DFT results

According to DFT (r2SCAN), ScCoNi [Imma, orthorhombic] has a quadrupole coupling size (Co) of 30.4 MHz, a highest NQR line (Co) of 6.14 MHz, a field gradient Vzz (Ni) of -3.47 ×10²¹ V/m², a field gradient's asymmetry (Ni) of 0.03, a quadrupole coupling size (Ni) of 13.6 MHz and a highest NQR line (Ni) of 6.79 MHz.
According to r²SCAN+U, CuIrAsO₆ [C2/c, monoclinic] has a quadrupole coupling size (As) of 23.4 MHz and a highest NQR line (As) of 11.8 MHz.